DFT results

Q: What does LDA give for TiTaW$_2$ in F$\bar{4}$3m?
A: The volume is 15.6 Å^3/atom.

Task: estimate the SCAN result for WMoSi in Pmmn.
Answer: enthalpy of formation -0.18 eV per atom

Task: estimate the PBEsol result for LiZn$_2$InO$_4$ in I$\bar{4}$2m.
Answer: theoretical minimum direct band gap 1.020 eV

Q: What does vdW-DF3-opt1 give for ordered Cd$_{0.25}$Zn$_{0.75}$S$_{0.5}$Se$_{0.5}$ in Amm2?
A: The hole eff. mass (directional harmonic avg.) is 0.285 m0.

Q: What does MACE-MPA-0 (machine-learned potential) give for Mg2ZrSO3 in Cm?
A: The enthalpy of formation is -2.58 eV per atom.

Task: estimate the PET-OMat-S (machine-learned potential) result for Nb$_2$RuN in P$\bar{6}$m2.
Answer: shear modulus (VRH average) 62.64 GPa, VRH Young's modulus 173.1 GPa, elastic stiffness constant C$_{11}$ 330.0 GPa, elastic stiffness constant C$_{12}$ 183.4 GPa, elastic stiffness constant C$_{13}$ 176.7 GPa and elastic stiffness constant C$_{33}$ 485.8 GPa

Q: What does PBEsol give for TiRhIrIn in F-43m?
A: The enthalpy of formation is -0.58 eV per atom.

Q: What does HSE03+SOC give for NaLu$_2$NbO$_6$ in R3?
A: The volume is 13.3 Å^3/atom.

Q: What does r2SCAN give for HfTi$_2$O in Cmmm?
A: The density of states within about 0.2 eV of the Fermi energy is 0.472 states/eV per atom and the mean Fermi velocity ⟨v$_F$⟩ is 3.641 10⁵ m/s.

Q: What does HSE06 give for AuCuIn$_4$ in P4/mmm (ε$_{biax}$ = +1% in the (110) plane, all other strains zero)?
A: The lowest optical-branch frequency at the BZ center (negative for an imaginary mode) is 63.20 cm⁻¹.

Task: estimate the rev-vdW-DF2 result for WMoS4 in P-6m2 (-3% uniaxial strain along [11-20]).
Answer: volume 17.6 Å^3/atom

Q: What does PBEsol give for ordered In$_{0.8}$Al$_{0.2}$P$_{0.2}$Sb$_{0.8}$ in R3m (remark: without LO-TO splitting)?
A: The maximum zone-center phonon frequency (no LO-TO splitting) is 314 cm⁻¹.

Task: estimate the HSE06 result for Cu2GaAlS3Se in P1 (on the lattice of Cu2InAlS3Se).
Answer: theoretical minimum direct band gap 2.109 eV

Q: What does PBEsol give for Pd$_3$FeAg$_2$ in P4/mmm (remark: doubtful: it relaxed to a cell whose proportions differ from the given one's by over 8%)?
A: The magnetization M is 0.62 μ_B/atom.

Task: estimate the optB88-vdW result for Ir2PdGa3 in P4/mmm (+3% shear strain between [100] and [001]).
Answer: density of states within about 0.2 eV of the Fermi energy 0.268 states/eV per atom, strain energy 1.174 meV per atom and shear stress 0.929 GPa

Q: What does PBEsol give for MoNi$_3$ in P6$_3$/mmc?
A: The density of states within about 0.2 eV of the Fermi energy is 1.027 states/eV per atom, the shear modulus (VRH average) is 102.3 GPa, the VRH Young's modulus is 270.7 GPa, the elastic stiffness constant C$_{11}$ is 413.5 GPa, the elastic stiffness constant C$_{12}$ is 211.2 GPa and the elastic stiffness constant C$_{13}$ is 148.0 GPa.

Task: estimate the r2SCAN result for In$_2$GaPSb$_2$ in I$\bar{4}$m2.
Answer: volume 29.8 Å^3/atom

Task: estimate the r2SCAN+rVV10 result for hexagonal GeSb4Te7 in P-3m1 (+1.5% uniaxial strain along [11-20]) (remark: without LO-TO splitting).
Answer: maximum zone-center phonon frequency (no LO-TO splitting) 172 cm⁻¹

Task: estimate the PET-OMAD-S (machine-learned potential) result for CaAl$_2$Te$_4$ in I422 (remark: without LO-TO splitting).
Answer: maximum zone-center phonon frequency (no LO-TO splitting) 337 cm⁻¹

Q: What does HSE06 give for TiW in I4/mmm?
A: The volume is 16.1 Å^3/atom.

Q: What does MACE-MPA-0 (machine-learned potential) give for In3P2As in I-4m2?
A: The volume is 27.6 Å^3/atom.

Q: What does HSE06 give for BaOs$_2$O$_6$ in P$\bar{3}$1m?
A: The density of states within about 0.2 eV of the Fermi energy is 0.268 states/eV per atom, the shear modulus (VRH average) is 22.95 GPa, the VRH Young's modulus is 64.08 GPa, the elastic stiffness constant C$_{11}$ is 195.1 GPa, the elastic stiffness constant C$_{12}$ is 161.0 GPa and the elastic stiffness constant C$_{13}$ is 60.12 GPa.

Q: What does AM05 give for ordered CSi$_{1.5}$Ge$_{2.5}$ in R3m (remark: doubtful: it includes the strain energy of another functional's geometry)?
A: The enthalpy of formation is 0.48 eV per atom.

Task: estimate the HSE06 result for Sr$_3$GeO$_5$ in P$\bar{4}$3m.
Answer: density ρ 4.629 g/cm^3, mean NN distance 2.110 Å, a 5.302 Å and mean Sr-site bond distance (CN = 6) 2.571 Å